DFT results

As_Ga substitutional defect near the Al2O3/In0.5Ga0.5As(110) interface, d = 5.0 Å from interface 2 into In0.5Ga0.5As, bottom (110) face of In0.5Ga0.5As facing Al2O3, 4-fold As coordination | HSE06 hybrid DFT (remark: one site in one model; shallow levels aren't counted) | stable charge with the Fermi level at the VBM of In0.5Ga0.5As: 2 e | stable charge with the Fermi level at the CBM of In0.5Ga0.5As: 0.00 e